Calculations on the aqueous conversion of [Pb(H2O)6]²⁺ (distorted pentagonal pyramidal, singlet) to [Pb(H2O)4]²⁺ (seesaw, singlet) (balanced by liquid water) with ωB97M-V/SMD//B3LYP-D4 with no outer waters (remark: not checked against measurements) yield a standard Gibbs energy change at 25 °C of -4.3 kJ/mol.

Calculations on the aqueous conversion of [Cu(C4H5O6)(H2O)5]⁺ (octahedral, doublet, ligand bound by 1 carboxyl O, protonated at alcohol O ×2 and carboxyl O) to [Cu(C4H5O6)(H2O)3]⁺ (octahedral, doublet, ligand bound by 2 alcohol OH and 1 carboxyl O, protonated at carboxyl O and coordinated alcohol O ×2) (balanced by liquid water; ligand, in any protonation state: L-tartrate) with LC-ωPBE-D3(BJ)/SMD//B3LYP-D4 with no outer waters (remark: not checked against measurements) yield a standard Gibbs energy change at 25 °C of -4.0 kJ/mol.

With r2SCAN-D4/SMD//B3LYP-D4 with no outer waters, we obtain for the aqueous conversion of [Ce(H2PO4)(H2O)7]²⁺ (square antiprismatic, doublet, ligand bound by 1 phosphoryl O, protonated at phosphoryl O ×2) to [Ce(H2PO4)(H2O)6]²⁺ (capped trigonal prismatic, doublet, ligand bound by 1 phosphoryl O, protonated at phosphoryl O ×2) (balanced by liquid water; ligand, in any protonation state: phosphate) (remark: not checked against measurements; Ce's f orbital was held fixed, which can move it by several kJ/mol) a standard Gibbs energy change at 25 °C of 2.0 kJ/mol.

Calculations on the aqueous conversion of [Mn(C2H2N3)(H2O)5]⁺ (octahedral, sextet, ligand bound by 1 ring N) to [Mn(C2H2N3)(H2O)4]⁺ (trigonal bipyramidal, sextet, ligand bound by 1 ring N) (balanced by liquid water; ligand, in any protonation state: 1,2,4-triazole) with ωB97M-V/SMD//B3LYP-D4 with no outer waters (remark: not checked against measurements) yield a standard Gibbs energy change at 25 °C of 12.2 kJ/mol.

Calculations on the aqueous conversion of [RuF2(H2O)4]²⁺ (octahedral, triplet) to [RuF2(H2O)4]²⁺ (octahedral, singlet) with r2SCAN-D4/SMD//B3LYP-D4 with no outer waters (remark: not checked against measurements) yield a standard Gibbs energy change at 25 °C of 106.3 kJ/mol.

Calculations on the aqueous conversion of [Zn(C2H4NO2)(OH)(H2O)3] (octahedral, singlet, ligand bound by 1 amine N and 1 carboxyl O) to [Zn(C2H4NO2)(OH)(H2O)] (tetrahedral, singlet, ligand bound by 1 amine N and 1 carboxyl O) (balanced by liquid water; ligand, in any protonation state: glycinate) with ωB97M-V/SMD//B3LYP-D4 with no outer waters (remark: not checked against measurements) yield a standard Gibbs energy change at 25 °C of -14.3 kJ/mol.

With LC-ωPBE-D3(BJ)/SMD//B3LYP-D4 with no outer waters, we obtain for the aqueous conversion of [Ti(C3H3O4)2(OH)2(H2O)] (distorted octahedral, singlet, ligand bound by 3 carboxyl O, protonated at carboxyl O ×2) to [Ti(C3H2O4)(C3H3O4)(OH)(H2O)] (octahedral, singlet, ligand bound by 4 carboxyl O, protonated at carboxyl O) (balanced by liquid water; ligand, in any protonation state: malonate) (remark: not checked against measurements) a standard Gibbs energy change at 25 °C of -2.2 kJ/mol.

Calculations on the aqueous conversion of [CoF(OH)(H2O)4]⁺ (octahedral, singlet) to [CoF(OH)(H2O)4]⁺ (octahedral, quintet) with LC-ωPBE-D3(BJ)/SMD//B3LYP-D4 with no outer waters (remark: not checked against measurements) yield a standard Gibbs energy change at 25 °C of -1.8 kJ/mol.

With r2SCAN-D4/SMD//B3LYP-D4 with no outer waters, we obtain for the aqueous conversion of [Ru(C3H2O4)(H2O)4]⁺ (octahedral, doublet, ligand bound by 2 carboxyl O) to [Ru(C3H3O4)(OH)(H2O)4]⁺ (octahedral, doublet, ligand bound by 1 carboxyl O, protonated at carboxyl O) (balanced by liquid water; ligand, in any protonation state: malonate) (remark: not checked against measurements) a standard Gibbs energy change at 25 °C of 6.2 kJ/mol.

Calculations on the aqueous conversion of [In(HS)(H2O)5]²⁺ (distorted octahedral, singlet) to [In(HS)(H2O)4]²⁺ (trigonal bipyramidal, singlet) (balanced by liquid water; ligand, in any protonation state: sulfide) with PBE0-D3(BJ)/SMD//B3LYP-D4 with no outer waters (remark: not checked against measurements) yield a standard Gibbs energy change at 25 °C of 18.0 kJ/mol.

With LC-ωPBE-D3(BJ)/SMD//B3LYP-D4 with no outer waters, we obtain for the aqueous conversion of [Co(HO2)(H2O)5]²⁺ (octahedral, quintet, ligand bound by 1 O, protonated at O) to [Co(HO2)(H2O)5]²⁺ (octahedral, singlet, ligand bound by 1 O, protonated at O) (ligand, in any protonation state: peroxide) (remark: not checked against measurements; a ligand is largely a radical, so the oxidation state is only formal) a standard Gibbs energy change at 25 °C of 83.2 kJ/mol.

With PBE0-D3(BJ)/SMD//B3LYP-D4 with no outer waters, we obtain for the aqueous conversion of [MoOCl2(OH)2(H2O)]⁻ (distorted octahedral, doublet) to [MoOCl2(OH)2]⁻ (trigonal bipyramidal, doublet) (balanced by liquid water) (remark: not checked against measurements) a standard Gibbs energy change at 25 °C of -10.6 kJ/mol.

Calculations on the aqueous conversion of [WOF3(H2O)2] (distorted octahedral, doublet) to [WOF3(H2O)] (square pyramidal, doublet) (balanced with H2O(l)) with LC-ωPBE-D3(BJ)/SMD//B3LYP-D4 with no outer waters (remark: not checked against measurements) yield a standard Gibbs energy change at 25 °C of 15.6 kJ/mol.

With PBE0-D3(BJ)/SMD//B3LYP-D4 with no outer waters, we obtain for the aqueous conversion of C3H4O4 (singlet, protonated at carboxyl O ×2) to C3H4O4 (singlet, closed by a hydrogen bond from an acidic OH to another of its oxygens, protonated at carboxyl O ×2) (ligand, in any protonation state: malonate) (remark: not checked against measurements) a standard Gibbs energy change at 25 °C of -7.9 kJ/mol.

Calculations on the aqueous conversion of [TaF(OH)5]⁻ (octahedral, singlet) to [TaOF(OH)3]⁻ (trigonal bipyramidal, singlet) (balanced by liquid water) with r2SCAN-D4/SMD//B3LYP-D4 with no outer waters (remark: not checked against measurements) yield a standard Gibbs energy change at 25 °C of 7.0 kJ/mol.

With LC-ωPBE-D3(BJ)/SMD//B3LYP-D4 with no outer waters, we obtain for the aqueous conversion of [Al(C10H12N2O8)]⁻ (distorted octahedral, singlet, ligand bound by 2 amine N and 4 carboxyl O) to [Al(C10H12N2O8)(H2O)]⁻ (octahedral, singlet, ligand bound by 2 amine N and 3 carboxyl O) (balanced by liquid water; ligand, in any protonation state: ethylenediaminetetraacetate) (remark: not checked against measurements) a standard Gibbs energy change at 25 °C of 26.6 kJ/mol.

With r2SCAN-D4/SMD//B3LYP-D4 with no outer waters, we obtain for the aqueous conversion of [Hf(SO3)(OH)2(H2O)3] (pentagonal bipyramidal, singlet, ligand bound by 2 O) to [Hf(SO3)(OH)2(H2O)2] (octahedral, singlet, ligand bound by 2 O) (balanced by liquid water; ligand, in any protonation state: sulfite) (remark: not checked against measurements) a standard Gibbs energy change at 25 °C of -2.7 kJ/mol.

With ωB97M-V/SMD//B3LYP-D4 with no outer waters, we obtain for the aqueous conversion of [Co(C2H3N3)2(H2O)4]²⁺ (octahedral, quartet, ligand bound by 2 ring N, protonated at ring N ×2) to [Co(C2H3N3)2(H2O)3]²⁺ (trigonal bipyramidal, quartet, ligand bound by 2 ring N, protonated at ring N ×2) (balanced by liquid water; ligand, in any protonation state: 1,2,4-triazole) (remark: not checked against measurements) a standard Gibbs energy change at 25 °C of 21.4 kJ/mol.

Calculations on the aqueous conversion of [Ge(C2O4)(OH)3(H2O)]⁻ (distorted octahedral, singlet, ligand bound by 2 carboxyl O) to [Ge(C2O4)(OH)3]⁻ (trigonal bipyramidal, singlet, ligand bound by 2 carboxyl O) (balanced by liquid water; ligand, in any protonation state: oxalate) with r2SCAN-D4/SMD//B3LYP-D4 with no outer waters (remark: not checked against measurements) yield a standard Gibbs energy change at 25 °C of -10.8 kJ/mol.

With ωB97M-V/SMD//B3LYP-D4 with no outer waters, we obtain for the aqueous conversion of [Al(C3H2O4)(OH)(H2O)3] (octahedral, singlet, ligand bound by 2 carboxyl O) to [Al(C3H2O4)(OH)(H2O)2] (trigonal bipyramidal, singlet, ligand bound by 2 carboxyl O) (balanced by liquid water; ligand, in any protonation state: malonate) (remark: not checked against measurements) a standard Gibbs energy change at 25 °C of 7.9 kJ/mol.

With r2SCAN-D4/SMD//B3LYP-D4 with no outer waters, we obtain for the aqueous conversion of [Cu(C3H3O4)(H2O)4]⁺ (square pyramidal, doublet, ligand bound by 1 carboxyl O, protonated at carboxyl O) to [Cu(C3H3O4)(H2O)3]⁺ (square pyramidal, doublet, ligand bound by 2 carboxyl O, protonated at carboxyl O) (balanced by liquid water; ligand, in any protonation state: malonate) (remark: not checked against measurements) a standard Gibbs energy change at 25 °C of -1.9 kJ/mol.

Calculations on the aqueous conversion of [Cu(C4H5O6)(H2O)5]⁺ (octahedral, doublet, ligand bound by 1 carboxyl O, protonated at alcohol O ×2 and carboxyl O) to [Cu(C4H5O6)(H2O)3]⁺ (octahedral, doublet, ligand bound by 1 alcohol OH and 2 carboxyl O, protonated at alcohol O, carboxyl O and coordinated alcohol O) (balanced by liquid water; ligand, in any protonation state: L-tartrate) with PBE0-D3(BJ)/SMD//B3LYP-D4 with no outer waters (remark: not checked against measurements) yield a standard Gibbs energy change at 25 °C of -2.6 kJ/mol.

Calculations on the aqueous conversion of [ZrCl(OH)2(H2O)3]⁺ (distorted octahedral, singlet) to [ZrCl(OH)2(H2O)5]⁺ (dodecahedral, singlet) (balanced with H2O(l)) with ωB97M-V/SMD//B3LYP-D4 with no outer waters (remark: not checked against measurements) yield a standard Gibbs energy change at 25 °C of 25.8 kJ/mol.

Calculations on the aqueous conversion of [Mn(OH)3(H2O)2]⁻ (trigonal bipyramidal, sextet) to [Mn(OH)3(H2O)]⁻ (tetrahedral, sextet) (balanced with H2O(l)) with ωB97M-V/SMD//B3LYP-D4 with 12 explicit outer waters and a learned potential's vibrations (remark: not checked against measurements; unsure by about 10 kJ/mol) yield a standard Gibbs energy change at 25 °C of 7.0 kJ/mol.

Calculations on the aqueous conversion of [In(C2H2O2S)(H2O)4]⁺ (octahedral, singlet, ligand bound by 1 carboxyl O and 1 thiol S) to [In(C2H2O2S)(H2O)5]⁺ (capped trigonal prismatic, singlet, ligand bound by 1 carboxyl O and 1 thiol S) (balanced by liquid water; ligand, in any protonation state: thioglycolate) with ωB97M-V/SMD//B3LYP-D4 with 12 explicit outer waters and a learned potential's vibrations (remark: not checked against measurements; unsure by about 10 kJ/mol) yield a standard Gibbs energy change at 25 °C of 21.0 kJ/mol.

Calculations on the aqueous conversion of [Sr(HPO4)(H2O)7] (square antiprismatic, singlet, ligand bound by 1 phosphoryl O, protonated at phosphoryl O) to [Sr(HPO4)(H2O)6] (dodecahedral, singlet, ligand bound by 2 phosphoryl O, protonated at phosphoryl O) (balanced by liquid water; ligand, in any protonation state: phosphate) with PBE0-D3(BJ)/SMD//B3LYP-D4 with no outer waters (remark: not checked against measurements) yield a standard Gibbs energy change at 25 °C of 4.1 kJ/mol.

Calculations on the aqueous conversion of [Zn(C3H6NO2)(H2O)4]⁺ (octahedral, singlet, ligand bound by 1 amine N and 1 carboxyl O) to [Zn(C3H6NO2)(H2O)5]⁺ (octahedral, singlet, ligand bound by 1 amine N) (balanced by liquid water; ligand, in any protonation state: β-alaninate) with LC-ωPBE-D3(BJ)/SMD//B3LYP-D4 with no outer waters (remark: not checked against measurements) yield a standard Gibbs energy change at 25 °C of 34.9 kJ/mol.

With PBE0-D3(BJ)/SMD//B3LYP-D4 with no outer waters, we obtain for the aqueous conversion of [Cu(C10H12N2O8)]²⁻ (distorted octahedral, doublet, ligand bound by 2 amine N and 4 carboxyl O) to [Cu(C10H12N2O8)(H2O)]²⁻ (octahedral, doublet, ligand bound by 2 amine N and 3 carboxyl O) (balanced by liquid water; ligand, in any protonation state: ethylenediaminetetraacetate) (remark: not checked against measurements) a standard Gibbs energy change at 25 °C of 11.0 kJ/mol.

Calculations on the aqueous conversion of [TaO(C2H4NO2)(OH)2(H2O)] (distorted octahedral, singlet, ligand bound by 1 amine N and 1 carboxyl O) to [Ta(C2H4NO2)(OH)4] (octahedral, singlet, ligand bound by 1 amine N and 1 carboxyl O) (balanced by liquid water; ligand, in any protonation state: glycinate) with r2SCAN-D4/SMD//B3LYP-D4 with no outer waters (remark: not checked against measurements) yield a standard Gibbs energy change at 25 °C of -10.3 kJ/mol.

With r2SCAN-D4/SMD//B3LYP-D4 with no outer waters, we obtain for the aqueous conversion of [Co(C6H4O2)2]²⁻ (distorted tetrahedral, quartet, ligand bound by 4 phenolic O) to [Co(C6H4O2)2(H2O)]²⁻ (trigonal bipyramidal, quartet, ligand bound by 4 phenolic O) (balanced by liquid water; ligand, in any protonation state: catecholate) (remark: not checked against measurements) a standard Gibbs energy change at 25 °C of 16.7 kJ/mol.

Calculations on the aqueous conversion of [Cu(C3H3NS)(H2O)3]⁺ (distorted tetrahedral, singlet, ligand bound by 1 ring N) to [Cu(C3H3NS)(H2O)]⁺ (linear, singlet, ligand bound by 1 ring N) (balanced by liquid water; ligand, in any protonation state: thiazole) with PBE0-D3(BJ)/SMD//B3LYP-D4 with no outer waters (remark: not checked against measurements) yield a standard Gibbs energy change at 25 °C of -14.0 kJ/mol.

With ωB97M-V/SMD//B3LYP-D4 with 12 explicit outer waters and a learned potential's vibrations, we obtain for the aqueous conversion of [La(OH)2(H2O)6]⁺ (square antiprismatic, singlet) to [La(OH)2(H2O)5]⁺ (capped trigonal prismatic, singlet) (balanced by liquid water) (remark: not checked against measurements; unsure by about 10 kJ/mol) a standard Gibbs energy change at 25 °C of 29.0 kJ/mol.